formula & symmetry & method & result \\
\hline
BaTeO₃ & P2₁ & DFT-r2SCAN & nearest-neighbour bond length d(Te–O) 1.86 Å; nearest-neighbour bond length d(Ba–O) 2.57 Å \\
Ca₂Cu₂Zn₃ & C2/m & DFT-r2SCAN & nearest-neighbour bond length d(Cu–Zn) 2.47 Å; nearest-neighbour bond length d(Ca–Cu) 2.88 Å \\